[DFT (r2SCAN)] FeIr2Ni4 (C2/m, #12): V_zz at the Ir nucleus = -3.46 ×10²¹ V/m², η_Q(Ir) = 0.95, magnitude of e²qQ/h at the Ir site = 68.3 MHz, highest NQR transition frequency for Ir = 38.9 MHz
[r2SCAN+rVV10] AuAsTe (P-1): V_zz at the Au nucleus = 29.2 ×10²¹ V/m², η_Q(Au) = 0.69, magnitude of e²qQ/h at the Au site = 387 MHz, highest NQR transition frequency for Au = 208 MHz
[DFT (r2SCAN)] IrLaSe3 (Pnma, #62): V_zz at the Ir nucleus = 8.99 ×10²¹ V/m², η_Q(Ir) = 0.62
[DFT (r2SCAN)] AuTiV (P4/nmm, #129): V_zz at the Au nucleus = -18.0 ×10²¹ V/m², η_Q(Au) = 0.00, magnitude of e²qQ/h at the Au site = 238 MHz, highest NQR transition frequency for Au = 119 MHz